When the titanium gallium silicide Ti2GaSi in P63/mmc is calculated with DFT-r2SCAN, the volume is 17.2 Å³ per atom.

When ordered In0.375Al0.625As in Cm is calculated with DFT-PBEsol, the mean distance from the As site to its 4 nearest neighbours is 2.524 Å.